Q: What does r²SCAN give for Zr2CdTl (P4/mmm)?
A: The magnetic moment per atom is 0.00 Bohr magnetons per atom.

Q: What does r2SCAN's bands fitted to HSE06's (with spin-orbit coupling) give for Ca3 O7 Sn2 (Cmc2<sub>1</sub>)?
A: The HSE06+SOC band gap of the bands used is 4.45 eV.